{"compound": "a-Si3N4 surface at coverages of 4.3 nm⁻² for NH2 and 4.3 nm⁻² for NH", "system": "etch step (*N)SiF3 + HF(g) → *NH + SiF4(g) (HF breaking the last Si-N back bond, with a neighbouring group of the surface as the proton's relay; once the site has reacted with 2 HF), at the Si that starts bonded to F at 1.58, F at 1.58, F at 1.58 and N at 1.67 Å, whose 1.67 Å bond breaks, 1.16 nm² cell", "method": "rev-vdW-DF2//r2SCAN+rVV10", "remark": "not checked against measurements; one patch of a glass that a learned potential made; one site of one small amorphous model; the surface is metastable, as it has a lower form", "adsorption energy before reaction (negative if bound) [eV]": -0.76, "reaction energy (from the separated reactants to the separated products, at the best site found) [eV]": -0.11}
{"compound": "thermal ALD of RuAl on Al/Ru-terminated RuAl(110) from Ru(dmbd)(CO)3, then AlH(CH3)2", "system": "doses: 10 Pa for 2 s then 100 Pa for 10 s, with 5 s purges, dmbd: 2,3-dimethylbutadiene", "method": "a mean-field microkinetic model on RPBE//rev-vdW-DF2 (worse than guessing on published processes)", "remark": "this model missed its lab check; the model has no sink for the precursor's carbon, so any that stays limits growth; no growth of RuAl, with solid C favoured; that may be false, as this functional puts deposition too far uphill", "net Al growth per cycle (100 °C) [atoms/nm²]": 0.00, "net Ru growth per cycle (100 °C) [atoms/nm²]": 0.00}
{"compound": "gas-phase ligand exchange Ti(CH3)CpCl2 + Al(CH3)3 → Ti(CH3)2CpCl + Al(CH3)2Cl", "method": "r2SCAN-D4//ωB97X-D3(BJ)", "remark": "not checked against measurements", "reaction enthalpy at 298 K [kJ/mol]": 17.4}
{"compound": "AlH2Cp adsorbed on Al-terminated Ni2Al3(10-11)", "method": "detailed balance with unit sticking on rev-vdW-DF2", "remark": "this method missed its lab check on binding energies; an adsorbate's ring lies on the surface, and has nearly left its metal", "log10 of the desorption rate constant in s⁻¹ (200 °C)": -5.3, "log10 of the desorption rate constant in s⁻¹ (300 °C)": -0.9, "log10 of the desorption rate constant in s⁻¹ (400 °C)": 2.2}
{"compound": "aniline adsorbed on Si(100)-(2×1), with one Br on each dimer atom", "system": "coverage 0.85 per nm², intact", "method": "r2SCAN+rVV10", "net Bader charge on the adsorbate [e]": 0.03, "vacuum level shift on adsorption [eV]": 0.22}
{"compound": "Co solute at the Σ17(410)[001] STGB in fcc Cu", "system": "substituting for Cu, 1.26 solute atoms per nm²", "method": "r2SCAN + Landauer transport", "remark": "this method missed its lab check on pure metals' clean boundaries; the functionals differ widely on the added resistance; what a magnetic solute adds depends strongly on the functional; may not be converged", "specific resistance of one spin channel alone (spin up) [fΩ m²]": 0.257, "specific resistance of one spin channel alone (spin down) [fΩ m²]": 0.284}
{"compound": "α-cristobalite SiO2(101) with 4.9 single silanols per nm²", "system": "reaction O-AlMe(OH)* + H2O → O-Al(OH)2* + CH4 (co-reactant's ligand exchange; following O-H* + AlMe3 → O-AlMe2* + CH4 and then O-AlMe2* + H2O → O-AlMe(OH)* + CH4; the grafted Al is bonded to one O and one OH of the surface), 1.63 nm² cell", "method": "r2SCAN+rVV10", "highest occupied level of the slab (before the step, relative to vacuum) [eV]": -7.00, "lowest unoccupied level of the slab (before the step, relative to vacuum) [eV]": -1.47, "change in the cell's outward dipole (at the transition state, from the surface before the step) [e Å]": 0.02}
{"compound": "gas-phase dissociation Zn(allyl)2⁻ → Zn(allyl) + allyl⁻", "method": "ωB97M-V//ωB97X-D3(BJ)", "remark": "not checked against measurements", "dissociation energy at 0 K [eV]": 1.89}
{"compound": "monoclinic ZrO2", "system": "C–La complex (C_O–La_Zr), in its lowest form at each charge", "method": "HSE06", "remark": "the supercell may bias an open shell's anisotropy; not checked against measurements", "transition level above the valence band top at a hydrostatic volume change of -1.5% (0/-1) [eV]": 3.253, "transition level above the valence band top at a hydrostatic volume change of +1.5% (0/-1) [eV]": 3.319, "transition level above the valence band top at +2% biaxial strain in the (001) plane (0/-1) [eV]": 3.207, "transition level above the valence band top at -1% strain under uniaxial stress along [100] (0/-1) [eV]": 3.277, "transition level above the valence band top at +1% strain under uniaxial stress along [100] (0/-1) [eV]": 3.282}
{"compound": "TiZrPb2O6", "space_group": "R3m, #160", "system": "Fe-for-Zr substitution", "method": "DD-RSH-CAM", "distance from the Fe atom to its nearest neighbour, O (charge +2) [Å]": 1.99, "displacement of the Fe atom from the lattice site (charge +2) [Å]": 0.35, "distance from the Fe atom to its nearest neighbour, O (charge -1) [Å]": 1.91, "displacement of the Fe atom from the lattice site (charge -1) [Å]": 0.17, "distance from the Fe atom to its nearest neighbour, O (charge -2) [Å]": 2.01, "displacement of the Fe atom from the lattice site (charge -2) [Å]": 0.10}
{"compound": "reaction Al(Me-amd)(C2H5)2* → Al(C2H5)2* + Me-amd* on Al/Cu-terminated η2-CuAl(001) (axes b < c < a)", "system": "Me-amd: N,N'-dimethylacetamidinate", "method": "rev-vdW-DF2", "remark": "this method missed its lab check", "activation barrier from the adsorbed reactant [eV]": 0.29, "energy of the transition state relative to the gas-phase reactant [eV]": -1.60}
{"compound": "O vacancy with added N near the amorphous Al2O3/amorphous InGaZnO4 interface", "system": "1.4 Å into the amorphous Al2O3 from interface 2", "method": "HSE06", "remark": "one site in one model; one charge is only metastable; the passivant doesn't stay bonded at the defect; includes a wider rearrangement of the stack; an unsure charge correction; this method missed its lab check", "transition level above valence band of amorphous InGaZnO4 (+4/+3) [eV]": 2.99}
{"compound": "Ge dangling bond with mixed back-bonding (two Si, one Ge) near SiO2-covered relaxed Si0.5Ge0.5(001)", "system": "0.5 Å into the Si0.5Ge0.5 from interface 2, total charge 0, reaction: Ge• + HF → Ge-F + H", "method": "r²SCAN", "remark": "one path at one site in one model; the released atom ends up bonded, not free; not checked against measurements", "forward barrier [eV]": 1.09, "reverse barrier [eV]": 1.21, "reaction energy (final less initial state) [eV]": -0.12}
{"compound": "ferroelectric orthorhombic (Pca2_1) Hf0.5Zr0.5O2(001) sandwiched between RuAl(110) electrodes under short-circuit conditions", "system": "8 cation planes thick, ordered alloy, CsCl-type RuAl strained to fit the film, abrupt single-domain model, polarization counted from cubic fluorite, with 1 O added for each outermost cation at its top interface, at the bottom electrode", "method": "spin-polarized r2SCAN+rVV10 on geometries relaxed without spin", "remark": "the same calculation in r2SCAN+rVV10 missed its lab check; an electrode reconstructed; includes any change in the interface's bonding", "change in the electron barrier on polarization switching (pointing away from the electrode minus toward it) [eV]": -0.14}
{"compound": "amorphous In-Ga-Zn oxide (In:Ga:Zn = 1:3:2)", "system": "hydroxyl's O at interstitial H (charge -1; with two electrons trapped on metals)", "method": "LAK ΔSCF on r2SCAN geometries", "remark": "a learned potential made the glass; some sites may ionize in a larger cell; some sites include a lasting rearrangement of the glass; most sites are probably less stable than at charge +1", "scatter (1σ) of the core-level O 1s binding-energy shift (over 33 sites) [eV]": 0.49}
{"compound": "outward diffusion of N at the stepped Mo(321) surface", "system": "the most weakly bound atom of an adsorbed layer of 5.4 N atoms/nm² (3 per cell), with the others left on the surface, from its most stable site up to 2.15 Å deep to that on the surface", "method": "BEEF-vdW on rescaled rev-vdW-DF2 geometries", "remark": "not checked against measurements; a whole plane shifted sideways, so it may depend on the slab's size; the highest saddle may be that of a move along the surface; the saddle leads to a state with another adatom moved; not the effective barrier, as the route passes a lower minimum that would trap the atom", "energy of the saddle point relative to the starting site (without zero-point energy) [eV]": 0.49}
{"compound": "Cd-doped 3C-SiC (F-43m) with 3.12% of the C sites substituted (1.5×10²¹ cm⁻³)", "system": "periodic array of neutral dopants, at the undoped r2SCAN lattice, no spin-orbit coupling", "method": "r²SCAN", "remark": "not checked against measurements; its carriers are neither clearly free nor bound", "dopant scattering potential for electrons (rms matrix element times cell volume, between states 1.44 Å⁻¹ apart and 0.00 eV from the band edge) [eV Å³]": 90}
{"compound": "ZrHfO4", "space_group": "Pc, #7", "system": "Ta–H complex (Ta_Hf–H_i), net spin 0 μB at charge 0 and 1 μB at charge -1, in a metastable form at charge -1", "method": "DD-r2SCAN", "remark": "from an extrapolated curve; such barriers missed their lab check, and real ones can be far lower", "classical capture barrier from the configuration-coordinate curves (electron capture at charge 0) [eV]": 0.03}
{"compound": "low-density amorphous InGaZnO4 (5.53 g/cm³)", "system": "O atom (bonded to 1 Ga and 3 Zn; to 1 Ga and 2 Zn without the defect; 3.42 Å from the defect) at an O vacancy holding one H (charge -1; as H on metal; the missing O was bonded to 1 Ga and 2 Zn; nearest metals Zn at 1.2 Å, Zn at 1.8 Å, Ga at 1.9 Å, Zn at 3.3 Å and Ga at 3.8 Å)", "method": "r²SCAN", "remark": "not checked against measurements; a learned potential made the glass; it may ionize in a larger cell; metals trap two of the electrons, and in HSE06 such forms are almost never as stable as charge +1; without the cell's charged background, about 0.2 eV higher per unit of positive charge; with the core hole its sign may differ", "initial-state O 1s binding-energy shift (relative to its element's mean in the defect-free film) [eV]": -0.44, "initial-state O 1s binding-energy shift (relative to the same atom without the defect) [eV]": 0.16}
{"compound": "clean (-111)-oriented monoclinic HfO2 surface", "system": "C atom (in C4H9O; bonded to 3 H and C; one of 3 alike) of reacted tBuOH (split into C4H9O (on Hf) and H (on O)), coverage 0.76 per nm²", "method": "HSE06 ΔSCF on r2SCAN+rVV10 geometries", "remark": "not checked against measurements; other products may be lower", "core-level C 1s binding-energy shift (relative to C bonded to 3 H and C in gaseous tBuOH) [eV]": -0.54}
{"compound": "thermal ALD of ZrSi2 on Si-terminated ZrSi2(021) (axes c < a < b) from Zr(N(CH3)2)4, then SiH4, then H2", "system": "doses: 10 Pa for 2 s then 100 Pa for 10 s then 100 Pa for 10 s, with 5 s purges", "method": "a mean-field microkinetic model on RPBE//rev-vdW-DF2 (worse than guessing on published processes)", "remark": "this model missed its lab check; growth from the precursor alone may be false; the model has no sink for the precursor's carbon, so any that stays limits growth; no growth of ZrSi2; that may be false, as this functional puts deposition too far uphill", "net Si growth per cycle (100 °C) [atoms/nm²]": 0.00, "net Zr growth per cycle (100 °C) [atoms/nm²]": 0.00, "net Si growth per cycle (200 °C) [atoms/nm²]": 0.00, "net Zr growth per cycle (200 °C) [atoms/nm²]": 0.00, "net Si growth per cycle (300 °C) [atoms/nm²]": 0.0059, "net Zr growth per cycle (300 °C) [atoms/nm²]": 0.00}
{"compound": "outdiffusion of oxygen at the NbSi2(10-12) surface with Si termination", "system": "1.0 O atoms/nm², from its most stable site up to 2.15 Å deep to that on the surface", "method": "r2SCAN+rVV10 + harmonic transition-state theory on rescaled rev-vdW-DF2 geometries and vibrations", "remark": "not checked against measurements; the saddle leads to a state with a displaced host atom", "log10 of the rate constant in s⁻¹ (200 °C)": 11.7, "log10 of the rate constant in s⁻¹ (300 °C)": 11.9, "log10 of the rate constant in s⁻¹ (400 °C)": 12.0}
{"compound": "α-Al2O3", "space_group": "R-3c, #167", "system": "La-for-Al substitution, net spin 2 μB at charge +2 and 1 μB at charge +1", "method": "r²SCAN", "remark": "one charge would lose its carrier to a band; such values missed their lab check", "relaxation energy (charge +2, from the geometry of charge +1) [eV]": 0.55, "Huang Rhys factor (charge +2, from the geometry of charge +1)": 8.2, "effective phonon energy (charge +2, along the +2/+1 configuration coordinate) [meV]": 35, "relaxation energy (charge +1, from the geometry of charge +2) [eV]": 0.59, "Huang Rhys factor (charge +1, from the geometry of charge +2)": 8.4, "effective phonon energy (charge +1, along the +2/+1 configuration coordinate) [meV]": 41}
{"compound": "amorphous multicomponent oxide with In, Ga and Zn cations in a mole ratio of 2:3:1", "system": "O atom (bonded to 2 Ga; to 3 Ga without the defect; 3.03 Å from the defect) at interstitial H (charge -1; as H on metal; nearest metals Ga at 1.5 Å, Ga at 2.4 Å, Ga at 2.8 Å, Ga at 3.1 Å and Ga at 3.3 Å)", "method": "r²SCAN", "remark": "such values missed their lab check; a learned potential made the glass; usually not the lowest form at this charge; includes a lasting rearrangement of the glass", "quadrupole coupling C_Q of ¹⁷O [MHz]": -4.63, "field-gradient asymmetry η": 0.57}